1. LuSi$_2$NbO$_8$ (space group I$\bar{4}$, tetragonal), in the ScSi$_2$NbO$_8$ lattice: HSE06 hybrid DFT theoretical band gap E$_g$ 4.39 eV